With derived from HSE06, and from the study of self-trapping (r²SCAN, with the carrier's self-interaction removed), with any spin-orbit correction, we obtain for InNbO4 (space group C2/m) a calculated conduction band minimum relative to the small hole polaron level, with any spin-orbit correction to E$_g$ of 3.29 eV.